Computed values

Q: What does DFT (r2SCAN) give for Al8 Fe4 Hf1 [I4/mmm, #139]?
A: The density of states within about 0.4 eV of the Fermi level is 0.433 states/eV per atom, the spin polarisation near the Fermi level is -23.22 % and the largest spin moment on one atom is 1.847 μB.

Q: What does DFT (r2SCAN) give for Pd substituting for Co in Fe2CoGe [F-43m] (1 in 8)?
A: The density of states within about 0.4 eV of the Fermi level is 0.548 states/eV per atom, the spin polarisation near the Fermi level is -22.95 %, the net spin moment of the cell is 44.75 μB and the largest spin moment on one atom is 2.823 μB.